First-principles data

According to r2SCAN, LaPt (Cmcm, No. 63) has a shear modulus of 21.4 GPa, a Young's modulus of 59.5 GPa, a Poisson ratio of 0.39, a density of 11 g/cm³, a hydrostatic bulk modulus of 89.3 GPa and a universal anisotropy index of 0.71.

At the r2SCAN level, Ti$_4$GeSi$_3$ (P2$_1$/m, No. 11) shows a shear modulus of 98.7 GPa, a Young's modulus of 243 GPa, a Poisson ratio of 0.23, a density of 4.81 g/cm³, a hydrostatic bulk modulus of 149 GPa and a universal anisotropy index of 0.36.

At the r2SCAN level, In$_4$P$_6$N$_{12}$S (Cm, No. 8) shows a shear modulus of 58.6 GPa, a Young's modulus of 134 GPa, a Poisson ratio of 0.15, a density of 4.52 g/cm³, a hydrostatic bulk modulus of 60.7 GPa and a universal anisotropy index of 1.6.

At the r2SCAN level, RhCu$_4$Zn$_5$ (P4/mmm, No. 123) shows a shear modulus of 49.5 GPa, a Young's modulus of 133 GPa, a Poisson ratio of 0.35, a density of 8.99 g/cm³, a hydrostatic bulk modulus of 144 GPa and a universal anisotropy index of 5.2.

According to r2SCAN, La$_3$CdAlS$_7$ (P6$_3$, No. 173) has a shear modulus of 27.9 GPa, a Young's modulus of 72.1 GPa, a Poisson ratio of 0.29, a density of 4.59 g/cm³, a hydrostatic bulk modulus of 56.3 GPa and a universal anisotropy index of 0.96.

According to r2SCAN, MgPt$_2$Ga (I4/mmm, No. 139) has a shear modulus of 65.8 GPa, a Young's modulus of 175 GPa, a Poisson ratio of 0.33, a density of 13.5 g/cm³, a hydrostatic bulk modulus of 171 GPa and a universal anisotropy index of 1.4.

According to r2SCAN+U, Sr$_3$NiRh$_2$O$_9$ (P-3m1, No. 164) has a shear modulus of 74.8 GPa, a Young's modulus of 194 GPa, a Poisson ratio of 0.30, a density of 6.15 g/cm³, a hydrostatic bulk modulus of 161 GPa and a universal anisotropy index of 0.01.

At the r2SCAN level, CaMnFeC2 (I-4m2) shows a shear modulus of 56.1 GPa, a Young's modulus of 145 GPa, a Poisson ratio of 0.30, a density of 4.83 g/cm³, a hydrostatic bulk modulus of 119 GPa and a universal anisotropy index of 2.8.